- tetragonal intermetallic Zr5Cu3 in P4/mmm: MACE-MPA-0 (machine-learned potential) Voigt–Reuss–Hill shear modulus 38.43 GPa, isotropic Young's modulus in the Voigt–Reuss–Hill (VRH) scheme 102.7 GPa, second-order elastic constant C11 151.1 GPa, second-order elastic constant C12 72.20 GPa, second-order elastic constant C13 92.37 GPa, second-order elastic constant C33 126.4 GPa
- hexagonal zirconium nitride (ZrN) in P-62m, on the lattice of ZrO: MACE-MPA-0 (machine-learned potential) Voigt–Reuss–Hill shear modulus 78.28 GPa, isotropic Young's modulus in the Voigt–Reuss–Hill (VRH) scheme 209.3 GPa, second-order elastic constant C11 365.8 GPa, second-order elastic constant C12 254.5 GPa, second-order elastic constant C13 105.9 GPa, second-order elastic constant C33 310.0 GPa; vs experiment: unstrained ZrN (cubic rocksalt, Fm-3m): shear modulus 157 GPa; unstrained ZrN (fcc, Fm-3m): Young's modulus 510 GPa
- rhombohedral intermetallic Ta3Mo4 in R3m: PET-OMat-S (machine-learned potential) Voigt–Reuss–Hill shear modulus 78.91 GPa, isotropic Young's modulus in the Voigt–Reuss–Hill (VRH) scheme 212.2 GPa, relative energy E_rel (reference: I4/mmm structure) 50.14 meV/atom, Voigt-Reuss-Hill Poisson ratio ν_VRH 0.344, longitudinal sound velocity vl (polycrystalline) 5.029 km/s, polycrystalline transverse sound velocity 2.450 km/s
- tetragonal intermetallic MnNi5Pd2 in I4/mmm: PET-OMat-S (machine-learned potential) Voigt–Reuss–Hill shear modulus 76.69 GPa, isotropic Young's modulus in the Voigt–Reuss–Hill (VRH) scheme 200.7 GPa, second-order elastic constant C11 242.8 GPa, second-order elastic constant C12 140.3 GPa, second-order elastic constant C13 146.8 GPa, second-order elastic constant C33 218.5 GPa
- monoclinic tantalum tungsten silicide (TaW3Si8) in C2/m: PET-OMAD-S (machine-learned potential) Voigt–Reuss–Hill shear modulus 157.1 GPa, isotropic Young's modulus in the Voigt–Reuss–Hill (VRH) scheme 375.3 GPa, Voigt-Reuss-Hill Poisson ratio ν_VRH 0.195, longitudinal sound velocity vl (polycrystalline) 6.525 km/s, polycrystalline transverse sound velocity 4.019 km/s, θD from the mean sound velocity 552.8 K
- Mg3Cd2ZnSe6 in P3m1: MACE-MPA-0+D3(BJ) (machine-learned potential) Voigt–Reuss–Hill shear modulus 15.12 GPa, isotropic Young's modulus in the Voigt–Reuss–Hill (VRH) scheme 41.10 GPa, second-order elastic constant C11 70.15 GPa, second-order elastic constant C12 41.37 GPa, second-order elastic constant C13 33.01 GPa, second-order elastic constant C33 83.55 GPa
- tetragonal palladium indium antimonide (Pd6InSb) in P4/mmm: PET-OMAD-S (machine-learned potential) Voigt–Reuss–Hill shear modulus 60.02 GPa, isotropic Young's modulus in the Voigt–Reuss–Hill (VRH) scheme 160.7 GPa, second-order elastic constant C11 254.1 GPa, second-order elastic constant C12 107.9 GPa, second-order elastic constant C13 135.4 GPa, second-order elastic constant C33 227.1 GPa
- rhombohedral barium indium oxide (Ba3In4O9) in R32: SevenNet-l3i5 (machine-learned potential) Voigt–Reuss–Hill shear modulus 41.28 GPa, isotropic Young's modulus in the Voigt–Reuss–Hill (VRH) scheme 109.3 GPa, second-order elastic constant C11 179.5 GPa, second-order elastic constant C12 80.80 GPa, second-order elastic constant C13 52.07 GPa, second-order elastic constant C33 206.0 GPa